DFT results

Q: What does PET-MAD-S 1.6 (machine-learned potential) give for Na2NiZnO4 (space group P2/m)?
A: The bulk modulus K is 125 GPa.

Q: What does HSE06 hybrid DFT give for SrMgSi4 (space group P6/mmm)?
A: The bulk modulus K is 56 GPa.

Task: estimate the PET-OMAD-S (machine-learned potential) result for Al2Ga2P2NSb (space group Pmm2).
Answer: bulk modulus K 85 GPa

Q: What does rigid-ion Morse (force field) give for Ba2SrO3 (space group Cmcm)?
A: The bulk modulus K is 60 GPa.

Task: estimate the r2SCAN meta-GGA result for Ba2IrNiO6 (space group Fm-3m).
Answer: bulk modulus K 144 GPa

Task: estimate the GGA-PBEsol result for Ti4Fe (space group I4/m).
Answer: bulk modulus K 139 GPa

Task: estimate the GGA-PBEsol result for K2Rb2SeSO6 (space group P3m1).
Answer: bulk modulus K 26 GPa

Q: What does PET-MAD-S 1.6+D3(BJ) (machine-learned potential) give for RbNa4AuP2 (space group R-3m)?
A: The bulk modulus K is 23 GPa.

Task: estimate the MACE-MPA-0 (machine-learned potential) result for ordered LaOBr0.25Cl0.25I0.5 (space group I4mm).
Answer: bulk modulus K 16 GPa

Task: estimate the GGA-PBEsol result for Mg2GeS4 (space group Fd-3m).
Answer: bulk modulus K 75 GPa

Q: What does GGA-PBEsol give for HfGeO4 (space group C2221)?
A: The bulk modulus K is 79 GPa.
Experimentally, HfGeO4 (I41/a) has a bulk modulus of 242 GPa.

Q: What does MACE-MPA-0 (machine-learned potential) give for ordered AgCl0.75Br0.25 (space group I-42m)?
A: The bulk modulus K is 31 GPa.

Task: estimate the GGA-PBEsol result for Be2Sn2P3Bi (space group C2).
Answer: bulk modulus K 68 GPa

Q: What does GGA-PBEsol give for Cs2Ag2ZrS3Se (space group P1)?
A: The bulk modulus K is 26 GPa.

Task: estimate the Stillinger-Weber (force field) result for ordered Cd0.25Hg0.25Zn0.5Se (space group Amm2).
Answer: bulk modulus K 59 GPa

Q: What does r2SCAN meta-GGA give for MnCuAl (space group P4/nmm)?
A: The bulk modulus K is 181 GPa.

Q: What does GGA-PBEsol give for SrAu3Ag2 (space group P6/mmm)?
A: The bulk modulus K is 100 GPa.

Q: What does MACE-MPA-0 (machine-learned potential) give for NiZn2Si (space group I4/mmm)?
A: The bulk modulus K is 128 GPa.

Task: estimate the GGA-PBEsol result for CaIrSn (space group P4/nmm).
Answer: bulk modulus K 73 GPa

Q: What does MACE-MPA-0 (machine-learned potential) give for Na2Ag3Br5 (space group C2/m)?
A: The bulk modulus K is 29 GPa.

Task: estimate the GGA-PBEsol result for MgYNO (space group Pmc21).
Answer: bulk modulus K 118 GPa

Q: What does HSE06 hybrid DFT give for CaCrMnP2 (space group I-4m2) (remark: doubtful: it relaxed to a cell whose proportions differ from the given one's by over 8%)?
A: The bulk modulus K is 38 GPa.

Task: estimate the HSE06 hybrid DFT result for Sc2RuNi (space group P4/mmm).
Answer: bulk modulus K 130 GPa

Task: estimate the SevenNet-l3i5 (machine-learned potential) result for La6ZnGaIn4 (space group I4/mmm).
Answer: bulk modulus K 44 GPa

Q: What does HISS give for FrNa2TaO4 (space group I-42m)?
A: The bulk modulus K is 41 GPa.

Q: What does MACE-MPA-0 (machine-learned potential) give for Ca2AuGa3 (space group Cm)?
A: The bulk modulus K is 49 GPa.

Q: What does HSE06 hybrid DFT give for YAg3Ge (space group P4mm)?
A: The bulk modulus K is 73 GPa.

Q: What does PET-OMAD-S (machine-learned potential) give for CsAgTe (space group P-6m2)?
A: The bulk modulus K is 25 GPa.

Q: What does GGA-PBEsol give for TiTaNbAl5 (space group P4/mmm)?
A: The bulk modulus K is 132 GPa.

Task: estimate the SevenNet-0 (machine-learned potential) result for Hf2Zr2C (space group P4/mmm).
Answer: bulk modulus K 135 GPa

Task: estimate the HSE06 hybrid DFT result for ordered KGe0.5Sn0.5Bi (space group P3m1).
Answer: bulk modulus K 23 GPa

Task: estimate the GGA-PBEsol result for BaSrCoNiO6 (space group F-43m).
Answer: bulk modulus K 162 GPa